Within PBEsol, the (110) surface of MgTiCuIn (P4mm) (10.7 Å film) is found to have a surface energy of 1.2 J/m². The (100) surface plane of AlNbNiRu (I4̄m2, No. 119) (t_film = 4.0 Å) was studied in PET-OMat-S (machine-learned potential), where its surface energy equals 2.0 J/m². Within optPBE-vdW, the (112̄0) surface plane of In₃N₅Sc₂ (R3m, No. 160) (t_film = 3.5 Å) (remark: doubtful: it includes the strain energy of another functional's geometry) is found to have a surface energy of 1.4 J/m². Within r²SCAN, the (100) surface plane of CHf₃N₂Nb (I4mm, No. 107) (t_film = 6.7 Å) is found to have a surface energy of 1.7 J/m².